Computed values

Crystal & System & Functional & Remark & Result \\
\hline
bare Cu(111) & ordered monolayer of C6H6O (R-OH → RO* + ½ H2, R = phenyl) & rev-vdW-DF2 & this kind of calculation missed its lab check & packing density with the lowest energy per molecule (out of 3.64, 4.55 and 5.21) 4.55 molecules/nm² \\
4H-SiC(0001), with one OH on each top Si atom & ordered monolayer of the silanetriol C8H20O3Si (O-H* + R-Si(OH)3 → O-Si(OH)2R* + H2O, R = octyl) & optB88-vdW on rev-vdW-DF2 geometries & this kind of calculation missed its lab check; on the hexagonally stacked one of this polytype's two terraces; the silanes aren't cross-linked & packing density with the lowest energy per molecule (out of 3.49, 4.07 and 4.88) 4.07 molecules/nm² \\